Simulation summary

compound	symmetry	system	method	remark	magnetic moment [μB per atom]
U2TlSe6	Immm	-	DFT (r2SCAN)	-	0.47
F₈NiPd₂	C2/m, no. 12	(100) slab, 8.9 Å thick layer	DFT (r2SCAN)	not the ground state; doubtful	0.16
RhCo2	P4/nmm	-	DFT (LDA)	-	1.05
MnIr4	I4/m	-	r2SCAN+SOC	not the ground state	0.67
MnSbTi	Pnma, no. 62	-	DFT (LDA)	doubtful	0.70
CrPt₇	P-1, no. 2	-	DFT (r2SCAN)	-	0.24
Fe5Ni6Ge	-	(001) film, about 10 Å thick (on the ordered crystal's own axes), with Co for the outermost Fe	DFT (r2SCAN)	-	1.34
FeNiPt₂	I-4m2, no. 119	-	PBEsol+SOC	-	1.05
Co₂Se₂Tl	I4/mmm, no. 139	(101) slab, 10.9 Å thick layer	DFT (LDA)	-	0.00
CuMoO4-III	P-1	-	PBEsol+SOC	not the ground state	0.16
Mn₃Pd₇	C2/m, no. 12	(100) slab, 13.6 Å thick layer	hybrid DFT (HSE06)	not the ground state	1.48
Al₂EuGe₂	P-3m1, no. 164	(11-20) slab, 4.2 Å thick layer	DFT (PBEsol)	-	1.40
Bi₂CuU	P4/nmm, no. 129	-	DFT (LDA)	not the ground state	0.58
NpSb₄Y₃	Pm-3m, no. 221	-	HISS	-	0.46
CuO₄S	P2₁/m, no. 11	nanosheet, thickness 1 layer	PBEsol+D3	not the ground state	0.00
BFe₃	Pnma, no. 62	(010) slab, 9.8 Å thick layer	DFT (r2SCAN)	-	1.89
CoCuPt₂	-	(110) slab, ~8 Å thick	DFT (PBEsol)	-	0.69
CdFe₂Mn₂Ta	C2, no. 5	-	DFT (PBEsol)	-	0.77
Co₄CuPt₅	P4/mmm, no. 123	-	hybrid DFT (HSE06)	-	1.02
Cr2Rh3Zn	P4/mmm	(101) surface, 5.7 Å film	vdW-DF-C09	-	0.97
FeGe₄La₂	Amm2, no. 38	(110) slab, 7.6 Å thick layer	hybrid DFT (HSE06)	-	0.38
Co2Ni3	I4/mmm	-	DFT (r2SCAN)	-	1.16
CuOPU	P4/nmm, no. 129	-	DFT (PBEsol)	-	0.49
FeHfIrTi	F-43m, no. 216	-	MS-PBEl	-	0.24
Ag₂BaSe₄V	I222, no. 23	-	AM05	-	0.13
Fe5Co2	R-3m	-	DFT (PBEsol)	-	2.30
TiMnRhGe	F-43m	(110) surface, 12.6 Å film	BLYP	-	0.20
Eu₂IP	R-3m, no. 166	(11-20) slab, 6.4 Å thick layer	DFT (PBEsol)	-	3.50
SrCuMnGe2	I-4m2	(100) surface, 8.4 Å film	DFT (r2SCAN)	-	0.79
GeNi₃Rh₄	I4/mmm, no. 139	(100) slab, 5.7 Å thick layer	DFT (r2SCAN)	-	0.75
GaHf₂Ni₂	-	(101) slab, around 12 Å in thickness, indices relative to the ordered structure's axes, outermost Ni exchanged for Fe	DFT (r2SCAN)	-	0.13
Cr3CoTe8	C2/m	sheet, 1 layer	HSE12s	-	0.69